Simulation summary

## ZB GaAs, complex formed by Ga on the As site and Ga on the As site, charge +1, spin 1/2, about Cs symmetry, nucleus: Ga with 2 As at 2.42 Å and 2 Ga at 2.43 to 2.63 Å, 2.63 Å from the atom with the most spin
HSE06 results
remark: the ground state is unsure; the isotropic part lacks core polarization
isotropic ⁶⁹Ga hyperfine coupling a: -49.5 MHz
axial ⁶⁹Ga hyperfine coupling b (A∥ = a + 2b): -2.33 MHz

## bare TiN(100), surface Ti atom (bonded to 5 N, and to Cl of the adsorbate; level with the adsorbate-free surface's top heavy atom; one of 2 alike) beside intact adsorbed SOCl2, coverage 0.86 per nm²
r2SCAN ΔSCF on r2SCAN+rVV10 geometries results
remark: its lab check passed, but had no case like this; partly dissociated, with a bond stretched by over 18%; at best metastable, as a reacted form is lower
core-level Ti 2p3/2 binding-energy shift (relative to the substrate's own line): 0.29 eV
initial-state part of the Ti 2p3/2 shift (relative to the substrate's own line): 0.40 eV
final-state (screening) part of the Ti 2p3/2 shift (relative to the substrate's own line): -0.11 eV

## reaction Ru(Me-amd)2(CO)2* → Ru(Me-amd)2(CO)* + CO* on Ru(0001) precovered with 5.7 NH per nm², 1.59 nm² cell, Me-amd: N,N'-dimethylacetamidinate
RPBE//rev-vdW-DF2 results
energy of the transition state relative to the gas-phase reactant: 1.19 eV

## Pt on Ti's site in amorphous Ti35Al15N50, mean over sites
RPBE on r2SCAN geometries results
remark: not checked against measurements; a learned potential made the glass; sites were chosen for an easy hop of the host's atom
barrier to hop into a neighbouring Ti vacancy: 1.05 eV